Computed values

With r²SCAN, we obtain for the (100) surface of NbNiB2 (Pnma) (ending in half a plane of Ni over Nb) a work function of 4.29 eV. With r²SCAN, we obtain for the Ta4Rh5Sb5 (110) surface (I-4) (Sb termination above Rh) a work function of 4.48 eV. With r²SCAN, we obtain for a dilute Cu impurity in Zr3Zn3N (Fd-3m) (remark: it replaces Zn; with a chemical potential of -0.44 eV for the replaced atom) a heat of solution from its element of -0.16 eV. Calculations on a missing cadmium atom in ordered Cd0.5Zn0.5Te (I-42d) with r²SCAN+rVV10 with HSE06 band edges yield a transition level above valence band (-1/-2) of 0.60 eV and a transition level below conduction band (-1/-2) of 1.27 eV. Calculations on a neutral missing cerium atom in CeIr2B2 (Fddd) (Ce-rich) with r²SCAN yield a formation energy of 3.26 eV. Calculations on a silicon interstitial in Ga2SiS (I-42d) (in the growth that favours it most) with r²SCAN with HSE06 band edges yield a formation energy with Fermi level at valence band top (charge +4) of 2.17 eV, a formation energy with Fermi level at valence band top (charge +3) of 1.92 eV, a formation energy with Fermi level at valence band top (charge +2) of 1.46 eV, a formation energy with Fermi level at valence band top (charge +1) of 2.05 eV, a formation energy with Fermi level at valence band top (charge 0) of 3.05 eV and a formation energy with Fermi level at valence band top (charge -1) of 4.43 eV. Calculations on aluminum incorporated on the hafnium sublattice adjacent to aluminum incorporated on the hafnium sublattice in ordered Hf0.5Zr0.5O2 (Pc) (an ordered alloy) with PBE0 yield a binding energy (positive if they attract) (Al_Hf(-1) + Al_Hf(-1) → Al_Hf–Al_Hf(-2)) of 0.13 eV. With r²SCAN with HSE06 band edges, we obtain for antisite nitrogen on the germanium sublattice in CdGeN2 (I-42d) a transition level above valence band (+1/0) of 1.73 eV and a transition level below conduction band (+1/0) of 0.29 eV.